Computed values

- Ti6Bi2N in P-3m1, neutral H interstitial, 27-atom cell: r2SCAN+D3(BJ) density of states N(E) averaged over approximately EF ± 0.4 eV 0.862 states/eV per atom
- ScTiPd2 in #123: GGA-PBEsol density of states N(E) averaged over approximately EF ± 0.4 eV 1.153 states/eV per atom
- Nb2VCN2 in #6, substitutional O impurity at the C site (O(C)) (site 1 of 2), on 1 of 4 sublattice sites: HSE12s density of states N(E) averaged over approximately EF ± 0.4 eV 0.297 states/eV per atom
- Pd3AuSb8 in #148, substitutional Bi impurity at the Sb site (BiSb) (next to 1 Au, 2 Pd and 1 Sb), on 1 of 16 sublattice sites: r2SCAN+rVV10+SOC density of states N(E) averaged over approximately EF ± 0.4 eV 0.339 states/eV per atom
- C15 TiCo2 in #227: AM05 density of states N(E) averaged over approximately EF ± 0.4 eV 1.404 states/eV per atom
- Sc4FeRh3 in #139, neutral Sc monovacancy (VSc), 32-site supercell: GGA-PBEsol density of states N(E) averaged over approximately EF ± 0.4 eV 0.679 states/eV per atom, DOS spin polarization near EF -25.35 %, total spin moment per cell 2.039 Bohr magnetons, maximum spin magnetic moment on a single atom 1.453 Bohr magnetons
- Mg3FeAl9Si5 in #157, substitutional As impurity at the Si site (AsSi) (site 2 of 2), on 1 of 15 sublattice sites: r²SCAN density of states N(E) averaged over approximately EF ± 0.4 eV 0.219 states/eV per atom
- TiAl7 in P2/m, Zr substituting for Ti, 1 in 4: WC density of states N(E) averaged over approximately EF ± 0.4 eV 0.461 states/eV per atom